Simulation summary

When a Ga vacancy in β-gallium sesquioxide (C2/m) (charge 0, spin 1/2, on the Ga site with 4 O at a mean 1.84 Å, about C1 symmetry, nucleus: Ga with 5 O at 1.88 to 2.10 Å, 3.79 Å from the atom with the most spin) is calculated with r2SCAN on HSE06 geometries (remark: this charge is never the stable one; the isotropic part lacks core polarization; in a test radical the isotropic part was over 25% off the all-electron value), the isotropic hf interaction constant a of ⁶⁹Ga is -8.12 MHz and the b(⁶⁹Ga) (axial hf term, A∥ = a + 2b) is 0.70 MHz.

When a P atom occupying a N lattice site paired with a F interstitial defect in wurtzite gallium mononitride (P63mc) (charge 0, spin 1/2, about Cs symmetry, nucleus: Ga with 4 N at 1.96 to 1.98 Å, 3.18 Å from the atom with the most spin) is calculated with DD-PBE0 on HSE06 geometries (remark: this charge is never the stable one; rough, as it's sensitive to the k-mesh; the isotropic part lacks core polarization), the isotropic hf interaction constant a of ⁶⁹Ga is -6.91 MHz and the b(⁶⁹Ga) (axial hf term, A∥ = a + 2b) is 0.41 MHz.